DFT results

RuMgLaSrO₆ (Pc), transition: Néel by HSE06 fit to orders -> mean-field Néel temperature T_N from HSE06 energy mapping 39 K, HSE06 Weiss constant from a fit to ordered spin states -100 K, HSE06 spin-wave bandwidth from exchange constants fitted to magnetic orderings 9 meV, spin-wave speed c from a spin model fitted to HSE06 energies of magnetic orderings 5.6 km/s
GaCdAgS₃ (Cm) by r²SCAN+rVV10 -> mean atomic volume 22 A^3/atom
KAlTe2 (I4/mcm) by r²SCAN -> mean atomic volume 33 A^3/atom
GaRa₂SbS₅(100) (Pnma) by r²SCAN+rVV10 -> surface energy per unit area 0.5 J m⁻²
AgScSe2 (P212121) by r²SCAN -> K_0 64 GPa
Zn4BeS5 (I-4m2) by QSGW with the vertex -> quasiparticle band gap from QSGW including vertex corrections 4.36 eV, vertex-corrected QSGW direct band gap 4.36 eV
Fe₂BaO₄ (Cmc2₁) by HSE06 -> largest atom-resolved magnetic moment 3.70 μB, magnetic polarization J 0.00 T, magnetic energy difference ΔE = E_other − E_FM (lowest-energy other order) -307 meV per magnetic atom; vs lab value: ordered moment 4.58 μB (for Fe)
SnPd₂Ba (Pmmn) by the RPA on formation and cohesion (on r²SCAN's orbitals) -> RPA cohesive energy 3.83 eV/atom
YS₂ (C2/m) by HSE06 -> theoretical energy gap 2.9 eV
Ga₆Ca₅O₁₄ (Cmc2₁) by G₀W₀@r²SCAN -> theoretical difference between the direct and fundamental G0W0 band gaps without excitonic effects 0.00 eV
K2TeI6 (P21/c), (010) surface by r²SCAN+rVV10 -> surface energy per unit area 0.2 J m⁻²
Fe₂HgO₄ (Fd-3m) by HSE06 -> largest atom-resolved magnetic moment 4.06 μB, magnetic polarization J 0.00 T, magnetic energy difference ΔE = E_other − E_FM (lowest-energy other order) -18 meV per magnetic atom
beta-AlCo by r²SCAN -> mean atomic volume 11 A^3/atom
SnGeS4 (I-4) by r²SCAN -> formation energy per atom -0.4 eV/atom
ilmenite-type MnZnO₃ by r²SCAN+U -> theoretical minimum direct band gap 2.14 eV
B2 RhFe (Pm-3m) by r²SCAN, Reuss's bound at 300 K -> r2SCAN Reuss-averaged bulk modulus at 300 K 207.1 GPa